| compound | space group | system | functional | remark | result |
|---|---|---|---|---|---|
| Si4Ti2WZr | Pmmm | - | r2SCAN+rVV10 | - | density of states within about 0.2 eV of the Fermi energy 0.579 states/eV per atom |
| Nb2Si2Ta | P4/mbm | biaxial ε∥ = +0.8%, (110) plane | r2SCAN meta-GGA | - | density of states within about 0.2 eV of the Fermi energy 0.561 states/eV per atom; strain-induced change in total energy 2.290 meV per atom; ⟨σ∥⟩ (tension positive) 3.117 GPa |
| GePt6Si2 | Fmmm | biaxial ε∥ = -0.8%, (001) plane | DFT (PBEsol) | - | density of states within about 0.2 eV of the Fermi energy 0.263 states/eV per atom; strain-induced change in total energy 2.933 meV per atom; ⟨σ∥⟩ (tension positive) -3.477 GPa |
| MoMnIrGe | F-43m | -2% uniaxial strain along [001] | r2SCAN meta-GGA | doubtful | density of states within about 0.2 eV of the Fermi energy 0.312 states/eV per atom; mean Fermi velocity ⟨vF⟩ 3.216 10⁵ m/s; spin polarisation in the vicinity of the Fermi level 79.51 %; largest local magnetic moment (spin contribution) 3.243 Bohr magnetons; orbital moment of the most magnetic element 0.050 Bohr magnetons; strain-induced change in total energy 3.880 meV per atom |
| Cu2LaNaP2 | P-3m1 | - | DFT (PBEsol) | - | density of states within about 0.2 eV of the Fermi energy 0.133 states/eV per atom |
| NiOZr3 | Cmcm | biaxial ε∥ = +1.5%, (010) plane | r2SCAN meta-GGA | doubtful: the average over energy may be far from the value at the Fermi level itself, and can even change the other way | density of states within about 0.2 eV of the Fermi energy 0.663 states/eV per atom |
| CoCuNb4W2 | R-3m | - | DFT (PBEsol) | - | density of states within about 0.2 eV of the Fermi energy 0.805 states/eV per atom; spin polarisation in the vicinity of the Fermi level 19.59 %; shear modulus (VRH average) 70.55 GPa; Hill-averaged Young's modulus 190.9 GPa; C11 318.8 GPa; C12 176.6 GPa |
| Cu2Nb | P6/mmm | - | DFT-LDA | - | density of states within about 0.2 eV of the Fermi energy 0.297 states/eV per atom; mean Fermi velocity ⟨vF⟩ 5.630 10⁵ m/s |
| Mo2NiW | R-3m | keeping the NbMo2Ni lattice | HSEsol | - | density of states within about 0.2 eV of the Fermi energy 0.672 states/eV per atom; mean Fermi velocity ⟨vF⟩ 5.351 10⁵ m/s |
| CoMoNb | P3m1 | - | r2SCAN meta-GGA | - | density of states within about 0.2 eV of the Fermi energy 0.890 states/eV per atom; mean Fermi velocity ⟨vF⟩ 3.698 10⁵ m/s; spin polarisation in the vicinity of the Fermi level -9.32 %; largest local magnetic moment (spin contribution) 1.660 Bohr magnetons |
| GeSn8C | R3m | - | WC | - | density of states within about 0.2 eV of the Fermi energy 0.210 states/eV per atom |
| HgMgPdZr | F-43m | - | WC | - | density of states within about 0.2 eV of the Fermi energy 0.530 states/eV per atom; mean Fermi velocity ⟨vF⟩ 5.018 10⁵ m/s |